| formula | space group | case | method | frequency below which heat is carried (50%) [cm-1] | frequency below which heat is carried (90%) [cm-1] |
|---|---|---|---|---|---|
| tetragonal Mn3Pt | P-4m2, no. 115 | temperature: 600 K | DFT-r2SCAN | 76 | 195 |
| tetragonal Ag2MgGeS4 | I-4, no. 82 | temperature: 300 K | DFT-r2SCAN | 33 | 164 |